Calculated properties

r2SCAN+rVV10 run on α-cristobalite SiO2(101) with 4.9 single silanols per nm², band of the bend of OH bonded to Hf and Si (one mode per cell) at the reacting site after the step O-H* + HfBr4 → O-HfBr3* + HBr, 1.6 nm² cell (remark: not checked against measurements; the product may have lower forms) finished: absolute IR intensity A per cell (E-field perpendicular to the surface) = 130 km/mol
RPBE//rev-vdW-DF2 run on reaction AlCpI2* → AlI2* + (Cp)* on Al/Co-terminated CoAl(110) (remark: a bond is so stretched that an adsorbate may be little more than its pieces; close to its periodic image, so may depend on the cell's size; the barrier may be far too high, as the path may not begin at the reactant's lowest pose; only an estimate, as no saddle converged) finished: transition-state energy relative to the adsorbed reactant = 0.43 eV
HISS run on interstitial hydrogen close to the interface between pseudomorphic Al0.25Ga0.75N and GaN(0001), 0.1 Å into the Al0.25Ga0.75N from interface 2, the N face, (000-1), of GaN against Al0.25Ga0.75N, bonded to 1 Ga + 1 N at charge +1, bonded to 1 Al + 2 Ga at charge -1 (remark: one site in one model; one charge is only metastable; the same calculation in HSE06 missed its lab check) finished: defect transition level (+1/0) above EV of GaN = 4.20 eV
LDA on PBEsol geometries run on CuAl2 (copper dialuminide) (I4/mcm), antisite mixing between the sublattices, long-range order parameter 0.51, where 1 is ordered and 0 random (remark: the lattice partly rebuilt itself on relaxing; a cell changed shape, which a film might not allow) finished: DOS at EF = 0.32 states/(eV atom), energy per atom relative to the perfect crystal = 0.117 eV atom⁻¹
HSE06 on r2SCAN geometries run on indium gallium oxide (amorphous, 1 In per 2 Ga), In atom (neighbours O at 2.11, 2.16, 2.18, 2.20, 2.24 and 2.28 Å; nearest metal Ga at 2.95 Å; 4.35 Å from the defect) at an O vacancy (charge +1; the missing O was bonded to 3 Ga; nearest metals Ga at 1.8 Å, Ga at 2.3 Å, Ga at 2.7 Å, Ga at 2.9 Å and Ga at 3.0 Å) (remark: a learned potential made the glass; it may ionize in a larger cell; this form is never the stable one in HSE06) finished: s-projected atomic spin population (PAW sphere) = 0.003 electrons, p-orbital spin population in the atom's PAW sphere = 0.000 electrons, net spin of d character in the atom's projector augmented-wave sphere = 0.000 electrons
LAK on r2SCAN geometries run on amorphous multicomponent oxide with In, Ga and Zn cations in a mole ratio of 2:1:1, O atom (bonded to 1 In, 1 Ga and 1 Zn; 2.93 Å from the defect) at an O vacancy holding two H (charge +2; as one H on metal and a hydroxyl; the missing O was bonded to 4 In; nearest metals In at 2.0 Å, In at 2.3 Å, In at 2.4 Å, In at 2.7 Å and In at 3.6 Å) (remark: such values missed their lab check; a learned potential made the glass) finished: C_Q(¹⁷O) = 2.10 MHz
r2SCAN-D4//ωB97X-D3(BJ) run on gas-phase dissociative ionization e⁻ + GaF3(PMe3) → GaF3 + PMe3⁺ + 2 e⁻ (remark: not checked against measurements) finished: thermochemical reaction threshold ΔE(0 K) = 9.29 eV
HSE06 on r2SCAN+rVV10 geometries run on orthorhombic Pca2_1 Hf0.5Zr0.5O2 with La and Sc on 6.25% and 6.25% of the cation sites and compensating V_O on 3.12% of the O sites, stress-free, one quasi-random Hf14Zr14La2Sc2O62 cell, lowest unconstrained path found for polarization reversal in 32 formula units (remark: not checked against measurements; the polar phase is strongly distorted) finished: ferroelectric switching barrier = 81.9 meV per formula unit
RPBE on rescaled r2SCAN geometries run on RuAl (ruthenium aluminide) (Pm-3m), freestanding 0.42-nm-thick (110)-oriented thin film, 2 atomic layers, 300 K, current along [1-10] (remark: not checked against measurements) finished: ballistic Landauer conductance per width = 5.74 G₀/nm, area-specific ballistic conductance G_bal/A = 1.04 ×10¹⁵ S/m², ratio of ballistic conductance per cross-sectional area to that of the bulk = 0.784, fraction of bulk conductivity at the same constant scattering time = 0.653
harmonic transition-state theory on rev-vdW-DF2 run on the reaction SiHCl3* → SiHCl2* + Cl* on Si-terminated NbSi2(10-12) (remark: this method missed its lab check on barriers; the path may rise further; only an estimate, as no saddle converged) finished: log10(kf/s⁻¹) at 200 °C = 11.6, log10(kf/s⁻¹) at 300 °C = 11.7, log10(kf/s⁻¹) at 400 °C = 11.7, log10 of the reverse rate coefficient in s⁻¹ per surface site at 300 °C, for unit coverages of the reacting species = 2.6, common logarithm of the reaction probability per molecule striking the surface from the gas at 300 °C = -1.2
r2SCAN-D4//PBE0-D3(BJ) run on gas-phase reaction Ge(OiPr)4 + HF → GeF(OiPr)3 + iPrOH (remark: not checked against measurements) finished: reaction enthalpy at 298 K = -23.6 kJ/mol
PW6B95-D3(BJ)//ωB97X-D3(BJ) run on intermediate of the gas-phase ligand exchange Rh(acac)(cod) + AlH3 → RhH(cod) + AlH2(acac), singlet, with both the old and the new bonds; acac: acetylacetonate, cod: 1,5-cyclooctadiene (remark: not checked against measurements) finished: ΔH(298 K) relative to separated reactants = -150.6 kJ/mol
ωB97M-V//ωB97X-D3(BJ) run on gaseous ReOF2⁺, cation of: difluorooxorhenium (remark: a ground state's spin is unsure) finished: ground-state spin multiplicity (2S + 1) = 3
a collision-limit estimate on ωB97M-V//PBE0-D3(BJ) run on the gas-phase reaction ZnCl(OEt) → Zn(OEt) + Cl (remark: not checked against measurements) finished: log10(k∞,max/s⁻¹) at 200 °C = -31.8, log10(k∞,max/s⁻¹) at 300 °C = -23.3, log10(k∞,max/s⁻¹) at 400 °C = -17.3
PBE0-D3(BJ)//ωB97X-D3(BJ) run on gas-phase dissociative ionization e⁻ + EtPO3H2 → PO(OH)2⁺ + C2H5 + 2 e⁻, parent molecule: ethylphosphonic acid (remark: not checked against measurements) finished: thermochemical reaction threshold ΔE(0 K) = 11.89 eV
r2SCAN+SOC + Boltzmann transport with a constant relaxation time run on Na2In (C2221), r2SCAN structure, axes a < c < b (remark: the same calculation in r2SCAN missed its lab check on Hall coefficients for a constant mean free path; its Fermi surface is small, so slight doping could change this greatly) finished: weak-field ordinary Hall coefficient at 295 K with the magnetic field along the a axis = -184 ×10⁻¹⁰ m³/C, low-field ordinary Hall constant at 295 K for a field applied along the b direction (positive if hole-like) = -372 ×10⁻¹⁰ m³/C, low-field ordinary Hall coefficient RH at 295 K for B ∥ c = -529 ×10⁻¹⁰ m³/C, ordinary ⟨RH⟩ (295 K, B → 0, orientation average) = -361 ×10⁻¹⁰ m³/C
transition-state theory on r2SCAN+rVV10 run on amorphous Si3N4 with 4.3×10¹⁴ cm⁻² NH2 and 4.3×10¹⁴ cm⁻² NH, tricarbonyl(trimethylenemethane)ruthenium adsorbed on a full inhibitor layer of methanesulfonic acid (bound by MeSO3H + NH2* → CH3SO3* + NH3; 3.4 per nm²), less one molecule per cell,, 1.16 nm² cell (remark: not checked against measurements; one patch of a glass that a learned potential made; the slab has a lower form; with estimated vibrations) finished: activation energy of non-dissociative desorption at 250 °C (Arrhenius) = 0.56 eV, log10 of the frequency factor for molecular desorption in s⁻¹ at 250 °C = 17.6, common logarithm of k_des in s⁻¹ for the molecularly adsorbed species leaving intact at 150 °C = 10.9, common logarithm of k_des in s⁻¹ for the molecularly adsorbed species leaving intact at 250 °C = 12.2, common logarithm of k_des in s⁻¹ for the molecularly adsorbed species leaving intact at 350 °C = 13.0
LAK on r2SCAN geometries run on amorphous multicomponent oxide with In, Ga and Zn cations in a mole ratio of 1:1:2, Zn atom (bonded to 4 O; 3.79 Å from the defect) at an O vacancy (charge 0; the missing O was bonded to 2 Ga and 1 Zn; nearest metals Ga at 1.6 Å, Ga at 1.6 Å, Zn at 2.4 Å, Zn at 3.2 Å and Zn at 3.6 Å) (remark: such values missed their lab check; a learned potential made the glass) finished: ⁶⁷Zn NQCC (C_Q) = 14.1 MHz
LAK on r2SCAN geometries run on InGaZnO4 in the amorphous phase, O atom (bonded to 1 In and 2 Ga; 3.11 Å from the defect) at interstitial H (charge -1; as H on metal; nearest metals Ga at 1.6 Å, Zn at 2.9 Å, Ga at 3.2 Å, In at 3.2 Å and Ga at 3.3 Å) (remark: such values missed their lab check; a learned potential made the glass; usually not the lowest form at this charge) finished: C_Q(¹⁷O) = -3.99 MHz
RPBE on rescaled rev-vdW-DF2 geometries run on silver replacing one aluminum atom in the outermost layer of the (110) surface of NiAl terminated by aluminum and nickel (remark: the same calculation in rev-vdW-DF2 missed its lab check on pure metals) finished: substitution energy of Ag for Al relative to bulk Ag and bulk Al = 1.15 eV, segregation energy relative to the equivalent site 4.2 Å below the surface (negative if this site is favored) = -0.54 eV
G0W0@r2SCAN + r2SCAN relaxation energies run on bixbyite scandia, O-site B (BO) (remark: the host's gap may be too narrow; the carriers probably lie mostly on the host's atoms; not converged with the cell's size; not checked against measurements) finished: E(2+/3+) - E_VBM = 4.18 eV
rev-vdW-DF2 run on hydroxylated monoclinic HfO2(-111), with 2.3 terminal OH and 2.3 bridging OH per nm², band of the O-H stretch of OH bonded to two Hf (the higher in wavenumber of 2 such; one mode per cell) at the reacting site after the step O-HfCl3* + H2O → O-HfCl2(OH)* + HCl (earlier: HfCl4 binds at O-H and loses Cl as HCl), 1.3 nm² cell (remark: the product may have lower forms) finished: ⟨d⟩ of the stretching bonds = 0.974 angstrom
ωB97M-V//ωB97X-D3(BJ) run on gas-phase dissociation ZrCl2(OEt)⁻ → ZrCl2⁻ + OEt (remark: not checked against measurements; a structure keeps a stray imaginary mode) finished: energy of dissociation at 0 K = 4.62 eV
rev-vdW-DF2//r2SCAN+rVV10 run on α-AlF3(01-12) with one added AlF3 unit, reaction Al* + 3 F* + 2 pyridine(g) → AlF3(py)2(g) (py = pyridine) at the added Al atom (originally bonded to 5 F), 1.92 nm² cell (remark: not checked against measurements) finished: net reaction energy per atom removed = 0.25 eV
r2SCAN meta-GGA run on interstitial B at the coincidence interface of NiAl(110) with O-terminated α-quartz SiO2(0001), most stable site, one solute atom per 1.74 nm², matched at 15:8 surface cells, rotated by 30°, SiO2 strained by 2.9% and 0.8% (remark: an idealized interface, with no sites tried inside the SiO2; the partner has distorted) finished: solute-to-nearest-O distance for the B solute = 1.33 angstrom, B solute charge from Bader analysis = 0.68 e, Voronoi volume of the B solute = 10.8 Å³
r2SCAN+rVV10 run on t-phase Hf0.5Zr0.5O2 (P42/nmc) with 12.5% B (cation-site basis) and 3.12% compensating O vacancies (O-site basis), stress-free, one quasi-random Hf14Zr14B4O62 cell (remark: not checked against measurements; the tetragonal cell is distorted, and is tetragonal only on average) finished: minimum pseudocubic lattice parameter = 4.961 angstrom, intermediate edge length of the pseudocubic cell = 4.998 angstrom, longest pseudocubic lattice parameter = 5.253 angstrom
DFT (PBEsol) run on Mn at the Σ7 (0001) twist grain boundary in hcp Ru, one solute atom per 1.33 nm² (remark: the same calculation in r2SCAN missed its lab check) finished: solute segregation energy to the lowest-energy site from a substitutional site in bulk Ru (negative if bound) = -0.08 eV
r2SCAN meta-GGA run on amorphous Ta50N32O18 with one Ta atom replaced by Ir, mean over sites (remark: not checked against measurements; a learned potential made the glass; some hops end in hardly any well; other atoms move most in some hops; sites were chosen for an easy hop of the host's atom) finished: vacancy exchange barrier with a neighboring Ta vacancy = 2.85 eV
r2SCAN+rVV10 run on monoclinic HfO2 (P21/c) with 3.12% of its metal sites occupied by Si and 1.56% of its O sites empty, the vacancies being uncompensated, stress-free, one quasi-random Hf31SiO63 cell finished: ρ = 9.920 g/cm3, effective frequency of the polar lattice vibrations = 347 cm-1
r2SCAN+rVV10 run on Pd(001)/P4mm-BaTiO3(001)/Pd(001) junction in short circuit, 17 cation planes thick, ending in BaO, fcc Pd strained to fit the film, abrupt single-domain model (remark: this method missed its lab check; includes any change in the interface's bonding) finished: switching-induced shift of the electron injection barrier (P away from minus toward the electrode) = 0.30 eV, electron barrier change ΔΦn upon switching, scaled to the thick-film limit (polarization away from the electrode minus toward it) = 0.33 eV, eff. screening length = 0.043 angstrom
ωB97X-D3(BJ) run on gas-phase reaction HfCpCl3 + Si(NH2)(OSiH3)3 → Hf(NHSi(OSiH3)3)Cl3 + CpH, second reactant: a molecular model of an amino group on oxide; surface modeled: silicon oxynitride (remark: another of the model's groups binds in the highest saddle, which may lie too low) finished: ΔS‡ (298 K, 1 bar, singlet path, vs. separated reactants) = -252.0 J/(mol K), ZPE contribution to ΔH‡ relative to the separated reactants on the singlet surface = -7.3 kJ/mol
LAK on r2SCAN geometries run on amorphous In-Ga-Zn oxide (In:Ga:Zn = 1:2:1), O vacancy (charge +1; the missing O was bonded to 1 In, 1 Ga and 1 Zn; nearest metals Ga at 2.0 Å, Zn at 2.0 Å, In at 2.9 Å, Ga at 3.1 Å and Ga at 3.2 Å) (remark: not checked against measurements; a learned potential made the glass; this form is never the stable one in HSE06) finished: standard deviation of the full EPR spectrum due to In, Ga and H hyperfine splittings = 73.0 mT, RMS field spread σB of the whole In, Ga and H EPR hyperfine pattern about its center of gravity (largest single-nucleus contribution excluded) = 9.5 mT, PR_spin (fraction of cell, ≈170 atoms) = 0.038